Compound; Space group; Theory; Birefringence at a wavelength of 285 nm; Refractive index at 285 nm; Calculated optical absorption edge minus bandgap [eV]
AlTiTaO₆; P4̄2₁m; an independent-particle absorption spectrum (r²SCAN, shifted to G0W0's gap); 0.117; 2.46; 0.45
Ba₃Sc₂O₅Te; P4/mmm; an independent-particle absorption spectrum (r²SCAN, shifted to G0W0's gap); 0.230; 2.59; 0.26
CaTa2O6; Pm-3; an independent-particle absorption spectrum (r²SCAN, shifted to G0W0's gap); 0.000; 2.45; 0.16